Computed values

Sr2ZnS3 (Pnma)
functional: r²SCAN with spin–orbit coupling
valence-band spin splitting Δv: 0.00 meV
coefficient α of the SOC-induced valence-band spin splitting: 0.00 eV Å
SOC-induced conduction-band spin splitting: 0.00 meV
coefficient α of the linear-in-k spin splitting in the conduction band: 0.00 eV Å

Sc6P2O (P2_1/c)
functional: DFT-r2SCAN
electronic DOS at the Fermi energy: 0.78 per eV per atom

IrSnAgS3 (Cmcm)
functional: DFT-r2SCAN
C_abs/V of a small sphere in water (400–700 nm): 9.1 μm²/μm³
C_abs/V of a small sphere in water (700–1350 nm): 2.1 μm²/μm³

InNi2Sr2 (Cmmm)
functional: DFT-r2SCAN
Ni quadrupolar coupling constant CQ (absolute value): 4.42 MHz
position of the highest-frequency peak in the nickel NQR spectrum: 2.37 MHz
principal component of the electric field gradient at the indium site: -10.2 ×10²¹ V/m²
quadrupole asymmetry parameter for indium: 0.44
In quadrupolar coupling constant CQ (absolute value): 191 MHz
position of the highest-frequency peak in the indium NQR spectrum: 31.3 MHz

ZnTm2S4 (Pnma)
functional: DFT-r2SCAN
mean Bader charge on thulium atoms: 2.02 e
mean Bader charge on zinc atoms: 0.95 e
mean Bader charge on sulfur atoms: -1.25 e

Mn4ZnF10 (R-3m)
functional: r²SCAN+U
n(Zn 3d) per atom summed over filled states: 10
barycentre of the filled part of the Zn 3d band referenced to the valence band edge Ev: -4.42 eV
n(Mn 3d) per atom summed over filled states: 5.1
barycentre of the filled part of the Mn 3d band referenced to the valence band edge Ev: -1.41 eV
n(F 2p) per atom summed over filled states: 5.7
barycentre of the filled part of the F 2p band referenced to the valence band edge Ev: -3.95 eV

BiPd6Mg (P4/mmm)
functional: DFT-r2SCAN
elastic constant C11: 223 GPa
elastic constant C12: 84.7 GPa
elastic constant C13: 129 GPa
elastic constant C33: 176 GPa
elastic constant C44: 64.3 GPa
elastic constant C66: 21.9 GPa

TlFr2As (Amm2)
functional: r²SCAN with spin–orbit coupling
valence-band spin splitting Δv: 130 meV
SOC-induced conduction-band spin splitting: 130 meV

CuCo2Ge (I4/mmm)
functional: DFT-r2SCAN
interband ε2 at 0.5 eV: 60
interband ε2 at 0.75 eV: 42
interband ε2 at 1 eV: 33
interband ε2 at 1.25 eV: 35
interband ε2 at 1.5 eV: 26
interband ε2 at 2 eV: 19

In2CuNiLa (P4/nmm)
functional: DFT-r2SCAN
nearest-neighbour bond length d(Ni–In): 2.49 angstrom
nearest-neighbour bond length d(Cu–In): 2.63 angstrom
nearest-neighbour bond length d(La–Cu): 3.32 angstrom

Sn4AlZn3Sr2 (P-4m2)
functional: DFT-r2SCAN
elastic constant C11: 69.1 GPa
elastic constant C12: 58.3 GPa
elastic constant C13: 29.3 GPa
elastic constant C33: 106 GPa
elastic constant C44: 35.7 GPa
elastic constant C66: 22.8 GPa

BaNbB2O6 (R-3)
functional: DFT-r2SCAN
mean Bader charge on barium atoms: 1.69 e
mean Bader charge on niobium atoms: 2.60 e
mean Bader charge on boron atoms: 2.41 e
mean Bader charge on oxygen atoms: -1.52 e